DFT results

MACE-MPA-0 (machine-learned potential) run on BaSr2O3 in P-3m1 finished: energy of formation = -2.75 eV/atom